Simulation summary

formula & symmetry & case & functional & remark & result \\
\hline
ordered Ga$_{0.5}$Al$_{0.5}$Se$_{0.5}$S$_{0.5}$ & P3m1 & - & rVV10 & - & formation energy per atom -0.78 eV atom⁻¹ \\
In2GaAs2Sb & P-3m1 & (10-10) surface, 10.2 Å film & v2-sregTM & - & vacuum work function 4.09 eV \\
InBi & F$\bar{4}$3m & - & DFT-r2SCAN & - & DOS within ~0.4 eV of E$_{F}$ 0.087 states/eV per atom \\
CoCu3 & C2/m & (010) surface, 7.4 Å film & WC & - & vacuum work function 4.17 eV \\
CoPdNi$_{2}$ & I$\bar{4}$m2 & - & EAM (force field) & without LO-TO splitting & highest optical phonon frequency at Γ 279 1/cm \\
LaCr$_{2}$Si$_{2}$C & P4/mmm & neutral vacant La site, 24 atoms per supercell, pure elements as reference & BEEF-vdW & doubtful: it includes the strain energy of another functional's geometry & formation energy 4.23 eV \\
ordered Hf$_{1.5}$Zr$_{0.5}$BiP(11$\bar{2}$0) surface & P3m1 & slab thickness = 7.6 Å & HSEsol & - & calculated energy gap 0.00 eV \\
CaMg$_{3}$Zn & P2$_{1}$/m & - & OFR2 & - & calculated energy gap 0.00 eV \\